Simulation summary

We ran B2GP-PLYP-D3(BJ)//ωB97X-D3(BJ) on the gas-phase dissociative electron attachment e⁻ + GaCl(NH2) → GaCl⁻ + NH2 (remark: not checked against measurements) and found that its thermochemical threshold at 0 K is 1.21 eV.